Pd₉Au₂Sb (P4/mmm) / r2SCAN / ε_1 at 633 nm -9.7 / ε_2 at 633 nm 18
Ni₅Cu₆Zn (Cmmm) / r2SCAN / ε_1 at 633 nm -9.7 / ε_2 at 633 nm 18
La₂Rh₄CuSn₃ (P-4m2) / r2SCAN / ε_1 at 633 nm -3.1 / ε_2 at 633 nm 18
La₃Cu₂Zn (Cmmm) / r2SCAN / ε_1 at 633 nm -2.3 / ε_2 at 633 nm 18
Sr₂PdCuIn₄ (Amm2) / r2SCAN / ε_1 at 633 nm -1.5 / ε_2 at 633 nm 16
Nb₆CS₂ (P2₁/c) / r2SCAN / ε_1 at 633 nm -0.36 / ε_2 at 633 nm 25
Y4GaTe2Se (P2/m) / r²SCAN+rVV10 / ε_1 at 633 nm 2.2 / ε_2 at 633 nm 7.8
CoFeS₄ (P2/m) / r2SCAN / ε_1 at 633 nm 13 / ε_2 at 633 nm 9.5